Calculated properties

When Y₂Sc₂O₄(OH)₂Se (0001) (P6₃/mmc, no. 194) is calculated with r²SCAN+rVV10, the depth of the conduction band minimum below the vacuum level in semilocal DFT is -0.42 eV and the semilocal ionisation potential IP = E_vac − E_V is 1.48 eV.
When Sr₁₀Ca₂Ga₄Al₁₀O₃₂Te (110) (I4̄, no. 82) is calculated with r2SCAN (remark: may be polar), the surface formation energy is 1.12 J m⁻².